CW [P-6m2], WC-type structure, in compression along [0001], other stresses relaxed by GGA-PBEsol (remark: not checked against measurements) → theoretical compressive strength at the first true-stress peak 233.2 GPa, nominal compressive strain at the stress maximum 18 %